Q: What does HSE06 give for LaF3(0001) surface in P63/mmc (F-terminated, with LaF beneath, from the bulk band edges)?
A: The electron affinity is 0.45 eV.

Task: estimate the HSE06 result for the point defect N_O in LaSb3O9 in Cmcm (8f (0, 0.16, 0.62)).
Answer: transition level above valence band (0/-1) 2.40 eV and transition level below conduction band (0/-1) 1.11 eV